Q: What does PET-MAD-S 1.6 (machine-learned potential) give for TiSiO4 (titanium orthosilicate) (space group Cmmm) (under biaxial strain of +1.5% in the (010) plane) (remark: without LO-TO splitting)?
A: The highest zone-center phonon is 844 cm-1.

Task: estimate the PBE result for In2Ga2Sb3P (space group R3m) (+4.5% uniaxial strain along [11-20]).
Answer: lattice constant a 4.449 Å, lattice constant c 42.66 Å, density 5.067 g/cm³, mean distance to the nearest neighbour 2.631 Å, shortest distance from In to its first shell of neighbours 2.663 Å and longest distance from In to its first shell of neighbours 2.888 Å